Simulation summary

| Compound | Space group | System | Theory | Remark | E_surf [J m⁻²] |
|---|---|---|---|---|---|
| Rb2Yb5Si12 (rubidium ytterbium silicide) | P-4m2, #115 | (0 0 1) face | r²SCAN+rVV10 | - | 0.1 |
| InCl | Cmcm | (131) surface | r²SCAN+rVV10 | - | 0.2 |
| Heusler Rh2ZrSn | Fm-3m | (111) surface | r²SCAN | - | 1.5 |
| AuCu3-type YIn3 | Pm-3m | (111) surface | PBE | - | 0.6 |
| CaYCuCl6 (calcium yttrium copper chloride) | P312, #149 | (10-12) face | r²SCAN+rVV10 | perhaps lowered by a distortion | 0.2 |
| K2SnO3 (potassium tin oxide) | Pnma, #62 | (0 1 0) face | r²SCAN | - | 0.5 |
| LiIrGa2 | Fm-3m | (331) surface | PBE | - | 0.9 |
| B2 PdBe (1 1 0) surface | - | - | PBE | - | 1.6 |
| LuN | Fm-3m | (100) surface | PBE | - | 1.1 |
| BaPtCd intermetallic | P4/nmm, #129 | (0 0 1) face | r²SCAN+rVV10 | - | 0.5 |
| D023-ZrGa3 (0 0 1) surface | - | - | r²SCAN | - | 1.3 |
| LiMo6S8 (lithium molybdenum sulfide) | P1, #1 | (0 0 1) face | r²SCAN | - | 0.5 |
| ScSeS | Immm | (013) surface | PBE | perhaps lowered by a distortion | 0.3 |
| LaPt2Si2 (lanthanum platinum silicide) | P4/nmm, #129 | (1 0 3) face | r²SCAN | - | 1.3 |
| CeThO4 (cerium thorium oxide) | P4/mmm, #123 | (1 0 1) face | r²SCAN+rVV10 | - | 1.1 |
| CoRh3O6 | P21 | (112) surface, no spin | r²SCAN | may be polar | 2.0 |